| Formula | System | Theory | Remark | 298 K enthalpy referenced to the isolated reactants [kJ/mol] |
|---|---|---|---|---|
| intermediate in the gas-phase ligand-exchange reaction WH3F3 + BH3 → WH4F2 + BH2F | singlet, with both the old and the new bonds | r2SCAN-D4//ωB97X-D3(BJ) | not checked against measurements | -110.1 |
| intermediate in the gas-phase ligand-exchange reaction MoCl4 + Al(C2H5)3 → Mo(C2H5)Cl3 + Al(C2H5)2Cl | triplet, with both the old and the new bonds | PW6B95-D3(BJ)//ωB97X-D3(BJ) (ωB97X-V for some structures) | not checked against measurements | -115.3 |
| InCl3···GeH3 pre-reaction complex for gas-phase abstraction leading to InCl2 + GeH3Cl | doublet | PW6B95-D3(BJ)//ωB97X-D3(BJ) | not checked against measurements | -47.4 |
| the reactant complex of the gas-phase protolysis MoBr4 + (CH3)2NNH2 → Mo(CH3N(CH3)NH)Br3 + HBr | triplet | r2SCAN-D4//ωB97X-D3(BJ) | not checked against measurements | -89.3 |
| product complex of the gas-phase protolysis Ti(N(CH3)2)2Cl2 + HI → Ti(N(CH3)2)Cl2I + HN(CH3)2 | singlet | PW6B95-D3(BJ)//ωB97X-D3(BJ) | not checked against measurements | -115.7 |
| the reactant complex of the gas-phase protolysis RuOF4 + CH3OH → RuO(CH3O)F3 + HF | singlet | PBE0-D3(BJ)//ωB97X-D3(BJ) | not checked against measurements | -53.1 |
| reactant complex of the gas-phase silylation Sc(N(CH3)2)3 + Si2H6 → Sc(N(CH3)2)2(SiH3) + SiH3N(CH3)2 | singlet | PW6B95-D3(BJ)//ωB97X-D3(BJ) | not checked against measurements | -44.6 |
| reactant-side complex (gas-phase ligand exchange, NiCl2 + SiH(CH3)3 → NiHCl + SiCl(CH3)3) | triplet | PBE0-D3(BJ)//ωB97X-D3(BJ) | not checked against measurements | -65.4 |
| gas-phase adduct of RhCl(CO)2 with PH3 preceding protonolysis to Rh(PH2)(CO)2 and HCl | singlet | r2SCAN-D4//ωB97X-D3(BJ) | not checked against measurements | -143.2 |
| product complex of the vapor-phase ligand redistribution MoCl4 + GeH4 → MoHCl3 + GeH3Cl | triplet | ωB97M-V//ωB97X-D3(BJ) | not checked against measurements | 12.7 |
| reactant-side complex (gas-phase ligand exchange, WO(C2H5)F3 + Zn(C2H5)2 → WO(C2H5)2F2 + Zn(C2H5)F) | singlet | r2SCAN-D4//ωB97X-D3(BJ) | not checked against measurements | -20.7 |
| intermediate of the gas-phase ligand exchange Ta((CH3)3CN)(N(CH3)2)3 + Al(CH3)2Cl → Ta((CH3)3CN)(N(CH3)2)2Cl + Al(N(CH3)2)(CH3)2 | singlet, with both the old and the new bonds | PW6B95-D3(BJ)//ωB97X-D3(BJ) | not checked against measurements | -144.9 |
| intermediate of the gas-phase ligand swap WCl6 + Al(N(CH3)2)3 → W(N(CH3)2)Cl5 + Al(N(CH3)2)2Cl | singlet, with both the old and the new bonds | ωB97M-V//ωB97X-D3(BJ) | not checked against measurements | -58.3 |
| product complex of the vapor-phase ligand redistribution W(CH3)F5 + Al(CH3)3 → W(CH3)2F4 + Al(CH3)2F | singlet | r2SCAN-D4//ωB97X-D3(BJ) | not checked against measurements | -193.4 |
| reactant-side complex (gas-phase ligand exchange, Pt(CH3)2(CO)2 + AlH3 → PtH(CH3)(CO)2 + AlH2(CH3)) | singlet | PW6B95-D3(BJ)//ωB97X-D3(BJ) | not checked against measurements | -49.2 |
| reactant-side complex in the gas-phase protolytic ligand exchange MoBr4 + CH3CH(CH3)OH → Mo(CH3CH(CH3)O)Br3 + HBr | triplet | PBE0-D3(BJ)//ωB97X-D3(BJ) | not checked against measurements | -72.6 |